DFT results

Formula, Space group, Case, Functional, Remark, Result
SrNdCrO4, I4mm, (107) surface, r2SCAN meta-GGA, may be polar, surface energy γ 1.58 J/m2
tetragonal Sn2BeMgP4, I-4, -, "the study of doping limits (r2SCAN+rVV10, against HSE06's band edges)", -, n-type doping limit (E_CBM − EF) 0.27 eV; p-type doping limit above the VBM 0.60 eV
orthorhombic Ru2Lu7S2(011) surface, Imm2, -, r2SCAN meta-GGA, -, surface energy γ 0.87 J/m2
orthorhombic CuNbSi(112) surface, Pnma, -, r2SCAN meta-GGA, -, workfunction 4.67 eV
orthorhombic VAlO4, Cmcm, -, HSE06 hybrid DFT, -, calculated smallest direct gap 4.88 eV; D_calc 3.65 g/cm3; formation energy with respect to competing phases 32 meV/atom
HgIn4Te3, P2/c, (10-1) surface, RPBE, relaxed again to a volume 14% larger than its try's, energy of hydrogen adsorption with the revised Perdew–Burke–Ernzerhof (RPBE) functional 0.63 eV; RPBE Ead(OH) 0.46 eV; RPBE-calculated ΔE_ads(H) − ΔE_ads(OH) 0.17 eV
stannite GaZn2CuS4(102) surface, -, -, r2SCAN meta-GGA, "on (102), next to Ga and S", "Ea(H2* dissociation, r2SCAN) 0.74 eV; Ea(H2(g) dissociative adsorption, r2SCAN) 0.674 eV; r2SCAN energy of H2 fragments coadsorbed on neighboring sites -0.16 eV; r2SCAN transition-state energy for H2 dissociation 0.67 eV"
rhombohedral Ta2Zr3C5, R-3m, -, r2SCAN+rVV10, -, modulus of elasticity in shear 206 GPa; elastic modulus (E) 496 GPa
triclinic ReHf15O32, P1, -, r2SCAN meta-GGA, -, D_calc 10.45 g/cm3; formation energy with respect to competing phases 52 meV/atom; atomization energy per atom 7.65 eV per atom
hexagonal MoLaGe3(0001) surface, P6_3/mmc, -, r2SCAN meta-GGA, -, surface energy γ 1.17 J/m2
LaMgAl4, P6/mmm, -, r2SCAN meta-GGA, -, spin polarization of the current (negative for minority spin) 0.00 %; min. plasma freq. over all directions 2.34 eV; max. eigenvalue of the ωp tensor 5.10 eV; resistivity–MFP product 17.9 10⁻¹⁶ Ω m²; ρλ figure of merit along the optimum axis 13.5 10⁻¹⁶ Ω m²; ρ0λ along the worst transport axis 51.5 10⁻¹⁶ Ω m²
cubic In7CuSi4F24, P-43m, -, PBE0, -, D_calc 3.89 g/cm3; formation energy with respect to competing phases 66 meV/atom
sulvanite-type Cu3TaSe4, P-43m, -, derived from a search for surface states (r2SCAN), -, bulk bandgap retention at the surface with a semilocal functional 89 %
Sr3In8Sn3, Immm, -, r2SCAN+rVV10, -, modulus of elasticity in shear 15 GPa; elastic modulus (E) 41 GPa
orthorhombic Cu2SiTe2Se, Cmc2_1, -, HSE06 hybrid DFT, -, calculated smallest direct gap 1.21 eV
HoInTe2, R-3m, -, HSE06 hybrid DFT, 4f levels left out, calculated electronic band gap 0.22 eV
rhombohedral In3ScS6, R3, "neutral missing In atom, In-rich chemical potentials", r2SCAN+rVV10, -, formation enthalpy 4.66 eV
monoclinic GaInCu2Te2Se2, C2, -, "the study of doping limits (r2SCAN+rVV10, against HSE06's band edges)", -, n-type doping limit (E_CBM − EF) 0.37 eV; p-type doping limit above the VBM -0.30 eV
Heusler Zn2AuCu(331) surface, Fm-3m, -, DFT (PBEsol), -, surface energy γ 1.21 J/m2
triclinic Ge3Si13, P1, O in an interstitial position, r2SCAN meta-GGA, -, change in cell volume induced by one extra oxygen atom 12.7 Å³; change in total magnetic moment of the cell on adding one O atom 0.00 Bohr magnetons
Sm2Rh3Ge, R-3m, -, r2SCAN meta-GGA, -, bulk elastic modulus 144 GPa
rhombohedral DySbTe2Se, R3m, -, "the RPA on parting layers (on PBEsol's orbitals, with r2SCAN+rVV10's spacing and relaxation)", -, E_exf (RPA) 29.1 meV/Å²
HfSnO4, P2/c, (11-1) surface, r2SCAN meta-GGA, -, surface energy γ 1.39 J/m2
triclinic Na2Mg(SO3)2·2H2O, P-1, -, HSE06 hybrid DFT, -, calculated electronic band gap 6.64 eV
ScSeF, Cmcm, (130) surface, r2SCAN meta-GGA, -, surface energy γ 0.52 J/m2
orthorhombic Co2Sc7Te2, Imm2, -, r2SCAN meta-GGA, -, bulk elastic modulus 74 GPa
eta-carbide-type Fe3W3N, -, "double counting: fixed, kelvin: 600", "r2SCAN+DMFT at 600 K with a fixed double counting, paramagnetic", -, DMFT gap in the paramagnetic phase 0.0 eV
tetragonal In2TeSe4(100) surface, I4/m, -, the study of adsorption in HSE06+D4 (starting from r2SCAN+rVV10's structures), -, energy of adsorption of CO from the D4-corrected HSE06 hybrid functional -0.29 eV
monoclinic ZrHf3N2(011) surface, Pm, -, r2SCAN meta-GGA, -, surface energy γ 2.68 J/m2
orthorhombic VHfP, Pnma, -, r2SCAN meta-GGA, -, ΔHf -1.17 eV per atom
LiIn(CO3)2, R-3, (0001) surface, r2SCAN meta-GGA, -, IP 6.28 eV
GaSiO3, C2/c, -, r2SCAN+rVV10, -, "m*_DOS,e 3.39 mₑ; DOS effective mass md* for holes 5.36 mₑ; minimum interband spacing to the next-higher band over near-edge electron states 0.68 eV; electron effective mass in the lightest direction 1.41 mₑ; electron effective mass in the heaviest direction 5.75 mₑ; abs(Ec↑ − Ec↓) 0.00 eV"